Q: What does HSE06-D3(BJ)//r2SCAN+rVV10 give for the reaction OH* + benzotriazole → C6H4N3* + H2O on methylated amorphous SiO2 as a model for SiOCH, with 2.8 Si–CH3 nm⁻² and 1.4 OH nm⁻² (1.45 nm² of surface per supercell) (remark: r2SCAN+rVV10 missed its lab check on barriers; one patch of a glass that a learned potential made; the slab may have a lower form)?
A: The activation barrier (from the adsorbed state) is 1.50 eV and the transition-state energy (relative to the separated reactants) is 0.48 eV.